Calculated properties

With DFT (r2SCAN), we obtain for BaPdTe2 [Cmcm] a G of 14 GPa and a modulus of elasticity of 36 GPa.